Simulation summary

r²SCAN run on Cu1 Gd2 Ni2 (Immm, no. 71) finished: bare plasma frequency ωpl = 3.78 eV, Fermi velocity vF (rms) = 3.69 ×10⁵ m/s, ρλ = 13.8 ×10⁻¹⁶ Ω m², minimum plasma energy ħω_p = 3.34 eV, maximum Drude plasma frequency = 4.53 eV, ρ × λ (best axis) = 10.3 ×10⁻¹⁶ Ω m²
r²SCAN run on C2 Ga2 Nb1 V3 (P3m1, no. 156) (remark: metallic, and in good metals electrons carry most of the heat) finished: B/G = 1.51, longitudinal acoustic velocity = 7.17 km s⁻¹, shear sound velocity = 4.25 km s⁻¹, mean acoustic wave velocity = 4.71 km s⁻¹, θD = 604 K, lower limit of lattice thermal conductivity = 1.6 W/(m K)